DFT results

Formula  Space group  System  Method  Result
Ca2Pd4Sn3  Cmce  -  DFT-r2SCAN  hyperbolic bandwidth 0.00 eV; CIELAB chroma C*_ab 14; L* colour parameter 80; colour coordinate a* 2; yellowness (b*) 14; minimum ħω_p over polarizations 3.77 eV
Al3CuSb2Te2  P-4m2  -  DFT-r2SCAN  calculated electronic band gap 1.19 eV
GeIrSe  P21/c  temperature: 300  self-consistent phonons (a learned potential corrected by r2SCAN+rVV10, on DFT's structure as the potential relaxed it when warm)  lowest static phonon frequency in the supercell at 300 K (SCPH, r2SCAN-corrected potential) 52 cm⁻¹; static frequency of the softest cell-doubling mode at 300 K (SCPH, r2SCAN-corrected potential) 52 cm⁻¹; lowest static optical phonon frequency at Γ (SCPH, r²SCAN-corrected potential, 300 K) 95 cm⁻¹; anharmonicity measure σ at 300 K from SCPH with an r2SCAN+rVV10-corrected potential 0.14; volume at 300 K from SCPH with an r2SCAN-corrected machine-learned potential 18.06 A^3/atom; vibrational free energy at 300 K from SCPH with an r2SCAN-corrected potential -9.7 meV atom⁻¹
Na4Li8Sn3Bi  Pm-3m  -  DFT-r2SCAN  cell volume per atom 20.6 A^3/atom